formula, space group, case, functional, electron affinity [eV]
Hf₂SnSe₆, -, "neutral Se(Sn) defect in a sheet, 36-atom cell", DFT (r2SCAN), 5.40
YPdAs, "Pnma, no. 62", "(100) slab, 10.4 Å film", HISS+SOC, 2.29
Rb₂PdI₆, "I4/m, no. 87", "(101) slab, 12.7 Å film", DFT (r2SCAN), 5.30
Ag3PSe4, Pmn21, "(100) surface, 15.7 Å film", HSE12, 3.95